| Formula | Symmetry | System | Functional | Remark | Ionization potential [eV] | experiment |
|---|---|---|---|---|---|---|
| CdSnTe2 | #166 | (11-20) facet, 4.4 Å film | WC | - | 4.9 | - |
| HfGeO4 (hafnium germanate) | #119 | (100) facet, 7.7 Å film | PBE | - | 6.5 | - |
| B1 silver(I) chloride | - | (001) facet, 11.1 Å film | LDA | - | 5.8 | AgCl (Fm-3m): ionisation energy = 7.55 eV (UPS) |
| GaInSe2 | #8 | two-dimensional crystal, 2 layers | HSE06@PBE | doubtful | 5.9 | - |
| Al2CTe | #160 | (11-20) facet, 7.3 Å film | PBEsol | - | 4.7 | - |
| Pb2SeS | P4/mmm | (110) surface, 9.2 Å film | PBE | - | 4.4 | - |
| Al2PSb | #156 | (11-20) facet, 8.2 Å film | PBE | - | 5.2 | - |
| PtS2 (platinum(IV) sulfide) | #58 | (001) facet, 3.7 Å film | PBEsol | - | 4.8 | - |
| InS (indium(II) sulfide) | #194 | two-dimensional crystal, 1 layer | r2SCAN | - | 6.7 | - |
| SnGeTe2 | #123 | (110) facet, 12.2 Å film | WC | - | 4.3 | - |
| wolframite-type ScTaO4 | P2/c | (001) surface, 5.1 Å film | PBEsol | - | 6.9 | - |
| wurtzite cadmium(II) telluride | - | (11-20) facet, 11.5 Å film | SCAN | - | 5.5 | CdTe (F-43m): ionisation energy = 5.7 eV |